When a substitutional Zn impurity at the Si site in 3C-SiC (3C polytype, charge +1, spin 3/2, about Td symmetry, nucleus: Si with 4 C at 1.88 to 1.89 Å, 3.46 Å from the atom with the most spin, mean of 12 alike) is calculated with PBEsol on HSE06 geometries, the Voronoi spin population of the atom is 0.000 electrons. When a substitutional Nb impurity at the Hf site paired with an O-site vacancy in monoclinic HfO2 [P21/c] (charge -1, spin 1, on the O site with 4 Hf at a mean 2.20 Å, about C1 symmetry, nucleus: Hf with 7 O at 2.04 to 2.26 Å, 3.41 Å from the atom with the most spin) is calculated with DD-PBE0 on HSE06 geometries, the Voronoi spin population of the atom is 0.007 electrons.